Computed values

When a surface W atom (bonded to 10 W, and to 2 C of the adsorbate; level with the adsorbate-free surface's top heavy atom; one of 2 alike) beside intact adsorbed RuCp2 on pristine W(110) (0.88 nm⁻² coverage) is calculated with r2SCAN ΔSCF on r2SCAN+rVV10 geometries (remark: its lab check passed, but had no case like this; partly dissociated, with a bond stretched by over 18%), the W 4f7/2 core-level binding energy (CLBE, Fermi-level reference, aligned to one measured peak) is 31.07 eV, the W 4f7/2 binding energy shift relative to the substrate peak is -0.32 eV, the W 4f7/2 XPS shift due to initial-state effects, measured from the substrate's own peak is -0.24 eV and the final-state (screening) contribution to the W 4f7/2 binding energy shift from the substrate line is -0.08 eV.